Computed values

r2SCAN ΔSCF gives an In atom (neighbours O at 2.05, 2.11, 2.12, 2.16 and 2.19 Å; nearest metal Zn at 2.91 Å) in amorphous 1:4:1 indium-gallium-zinc oxide (non-defective cell, melt-quench realization 8) (remark: not checked against measurements; a learned potential made the glass) a core-level In 3d binding-energy shift (relative to its element's mean in the defect-free film) of -0.38 eV.

HSE06 ΔSCF predicts that an In atom (bonded to 4 O at 2.12 to 2.16 Å and 1 S at 2.48 Å; bonded to the added S; 0.8 Å into the amorphous InGaZnO4 from the interface) at an O vacancy with added S (charge 0; 1.5 Å into the amorphous InGaZnO4 from the interface) in a stack of amorphous SiO2 on an amorphous InGaZnO4 substrate (remark: atoms' shifts narrowly missed their lab check; one small model of the interface) has a core-level In 3d binding-energy shift (relative to the mean line inside the amorphous InGaZnO4 without the defect) of 1.04 eV.

r2SCAN ΔSCF predicts that an In atom (with a share of the trapped electrons; neighbours O at 2.07, 2.17, 2.20 and 2.27 Å; nearest metal In at 2.79 Å; 2.82 Å from the defect) at interstitial H (charge -1; as a hydroxyl; nearest metals Ga at 2.4 Å, In at 2.8 Å, In at 3.0 Å, In at 3.2 Å and Ga at 3.2 Å) in amorphous 3:2:1 indium-gallium-zinc oxide (remark: not checked against measurements; a learned potential made the glass; it may ionize in a larger cell; metals trap two of the electrons, and in HSE06 such forms are almost never as stable as charge +1; includes a lasting rearrangement of the glass; without the cell's charged background, about 0.2 eV higher per unit of positive charge) has a core-level In 3d binding-energy shift (relative to its element's mean in the defect-free film) of -0.48 eV.

LAK ΔSCF on r2SCAN geometries predicts that an In atom (with a share of the trapped electrons; neighbours O at 2.15, 2.20, 2.21 and 2.29 Å; nearest metal In at 2.78 Å; 3.07 Å from the defect) at interstitial H (charge -1; as a hydroxyl; nearest metals In at 2.5 Å, In at 2.6 Å, In at 2.7 Å, In at 2.9 Å and In at 3.0 Å) in amorphous In2O3 (remark: not checked against measurements; a learned potential made the glass; it may ionize in a larger cell; metals trap two of the electrons, and in HSE06 such forms are almost never as stable as charge +1; without the cell's charged background, about 0.2 eV higher per unit of positive charge) has a core-level In 3d binding-energy shift (relative to its element's mean in the defect-free film) of -0.31 eV.

r2SCAN ΔSCF predicts that a defect pair of indium on a lattice site and bismuth on a lattice site in diamond-cubic Ge (at the measured lattice, charge 0, atom: In with 3 Ge at 2.53 to 2.54 Å and 1 Bi at 2.81 Å, part of the defect) (remark: such values missed their lab check, which had only other elements; one k-point can split like atoms by about 0.3 eV) has a core-level In 3d binding-energy shift (relative to In on Ge's site at charge -1) of 0.46 eV, an initial-state part of the In 3d shift (relative to In on Ge's site at charge -1) of 0.47 eV and a final-state (screening) part of the In 3d shift (relative to In on Ge's site at charge -1) of -0.01 eV.

LAK ΔSCF on r2SCAN geometries predicts that an In atom (neighbours O at 2.03, 2.07, 2.08 and 2.13 Å; nearest metal In at 3.08 Å; 2.61 Å from the defect) at an O vacancy (charge +2; the missing O was bonded to 1 In and 3 Zn; nearest metals Zn at 1.9 Å, Zn at 2.4 Å, Zn at 2.4 Å, In at 2.6 Å and Zn at 3.1 Å) in amorphous 2:1:2 indium-gallium-zinc oxide (remark: not checked against measurements; a learned potential made the glass; without the cell's charged background, about 0.2 eV higher per unit of positive charge) has a core-level In 3d binding-energy shift (relative to its element's mean in the defect-free film) of 1.03 eV.

HSE06 ΔSCF on r2SCAN geometries predicts that an In atom (neighbours O at 2.06, 2.07, 2.24, 2.25 and 2.42 Å; H at 1.95 Å; nearest metal In at 3.12 Å; 1.95 Å from the defect) at an O vacancy holding two H (charge +2; as one H on metal and a hydroxyl; the missing O was bonded to 2 In and 2 Zn; nearest metals In at 2.1 Å, In at 2.2 Å, Zn at 2.6 Å, Zn at 3.1 Å and Zn at 3.2 Å) in amorphous 2:1:3 indium-gallium-zinc oxide (remark: not checked against measurements; a learned potential made the glass; without the cell's charged background, about 0.2 eV higher per unit of positive charge) has a core-level In 3d binding-energy shift (relative to its element's mean in the defect-free film) of 0.16 eV.

HSE06 ΔSCF on r2SCAN geometries gives an In atom (neighbours O at 2.05, 2.05, 2.13, 2.13 and 2.48 Å; nearest metal Zn at 3.21 Å; 3.12 Å from the defect) at interstitial H (charge +1; as a hydroxyl; nearest metals Zn at 2.3 Å, Zn at 2.4 Å, In at 2.7 Å, Zn at 2.9 Å and In at 2.9 Å) in amorphous In-Zn-O with In:Zn = 2:1 (remark: not checked against measurements; a learned potential made the glass; without the cell's charged background, about 0.2 eV higher per unit of positive charge) a core-level In 3d binding-energy shift (relative to its element's mean in the defect-free film) of 0.09 eV.